First-principles data

According to r2SCAN, the (100) Al12CoMn surface [Amm2] (CoAl2-terminated, with Al beneath) has a work function of 4.54 eV.

According to RPA+ on r2SCAN's orbitals, interstitial C diffusion in HfO2 (monoclinic, charge state +4) (remark: this method missed its lab check) has an E_mig for diffusion along [0 0 1] of 0.69 eV.

At the r2SCAN level, the (010) surface of TiTa2O6 [P-1] (ending in Ta over Ti2O6) shows an isotropic surface stress f (tensile positive) of 1.1 N/m.

According to r2SCAN with HSE06 band edges, Mg_Al in AlZnLa3S7 [P6_3] (under the most favorable growth conditions for the defect) has a formation energy in the +1 charge state with the Fermi level at the valence band maximum of 1.51 eV, a formation energy in the 0 charge state with the Fermi level at the valence band maximum of 1.97 eV and a formation energy in the -1 charge state with the Fermi level at the valence band maximum of 2.46 eV.

According to r2SCAN with HSE06 band edges, Sb_Si in hexagonal diamond Si [P6_3/mmc] has a (0/+) charge transition level above the VBM of 0.94 eV and a (0/+) charge transition level below the CBM of 0.03 eV. In experiments on Si (Fd-3m), the defect level above the valence band is 1.07 eV (for Sb, donor) and the defect level below the conduction band is 39 meV (for Sb, donor ground state).

At the r2SCAN level, the (110) Na3POS3 surface [Cmc2_1] (NaS-terminated, with NaS and PO beneath) shows an energy of occupied surface states above the valence band maximum of 0.36 eV and an isotropic surface stress f (tensile positive) of 0.2 N/m.

At the r2SCAN level, the (100) C15 Fe2Gd surface (terminated by half a plane of Fe, with Gd beneath) shows a surface energy of 1.48 J/m2.

According to r2SCAN+rVV10, the (001) MnCaSb2 surface [P4/nmm] (terminated by half a plane of Sb, with Ca beneath) has a surface energy of 0.94 J/m2.

According to HSE06, the (100) surface of Cu2InAlSeS3 [P1] (ending in S over In, from the bulk band edges) has a CBM depth below vacuum of 4.20 eV.

At the r2SCAN+rVV10 with HSE06 band edges level, Tb_La in LaSrSbTe [R3m] (under the most favorable growth conditions for the defect) shows an energy of defect formation with the Fermi level at the gap centre of 0.20 eV.

According to r2SCAN with HSE06 band edges, Se vacancy in Be4Te3Se [P-4m2] has a (+/2+) charge transition level above the VBM of 1.36 eV, a (+/2+) charge transition level below the CBM of 1.27 eV, a (0/+) charge transition level above the VBM of 1.56 eV, a (0/+) charge transition level below the CBM of 1.07 eV, a (2-/0) charge transition level above the VBM of 2.12 eV and a (2-/0) charge transition level below the CBM of 0.51 eV.

According to r2SCAN with HSE06 band edges, V_O in Y2SrSi3O10 [P-1] (2i site at (0.03, 0.71, 0.04), under the growth conditions most favorable for the defect) has an energy of defect formation with the Fermi level at the gap centre of 1.25 eV.